Simulation summary

r2SCAN+D4 with the gap of HSE06, with independent particles run on platinum oxide PtO2 in R-3m finished: imaginary part of the film's refractive index at 248 nm = 1.23, refractive index n of the film at 248 nm = 2.82
r²SCAN run on Li1 Mg1 N4 W1 Y1 in Pna2_1 finished: modulus of elasticity in shear = 29 GPa, elastic modulus = 77 GPa
r2SCAN+rVV10 run on intermetallic BaPt3Zn2 in Cmmm, (0 1 0) surface finished: electron work function = 2.65 eV
r2SCAN+rVV10 run on Cl4 Ga3 O1 in P-1 finished: total magnetic moment per atom = 0.00 μ_B/atom
r2SCAN+U run on Nb3 Ni4 O24 Sb4 Ta1 in P2 finished: atomic volume = 11.3 Å3/atom
GGA-PBEsol run on intermetallic AcHg2 in Imma finished: atomic volume = 27.7 Å3/atom
Boltzmann equation in r2SCAN+U run on nickel oxide Ni17O24 in P2/m, temperature: 300 finished: mean relative phonon linewidth at 300 K (r2SCAN+U) = 1.0 %
r²SCAN run on copper scandium nitride CuSc4N4 in I4/mmm finished: volumetric mass density = 4.72 g/cm³, atomization energy per atom = 6.17 eV/atom, electronic DOS g(EF) = 0.145 per eV per atom
r²SCAN run on Na2 Nd3 Se3 Te2 in R3m finished: bulk elastic modulus = 39 GPa
r2SCAN+U run on copper zinc palladium oxide Cu2ZnPdO4 in Cmmm finished: formation enthalpy = -0.96 eV/atom
r²SCAN run on Os1 S2 Si2 in P2_1/c finished: bulk elastic modulus = 152 GPa
r2SCAN+U run on bismuth iron gallium oxide Bi2FeGaO6 in R3 finished: volumetric mass density = 8.58 g/cm³, decomposition energy (negative if stable) = 36 meV atom⁻¹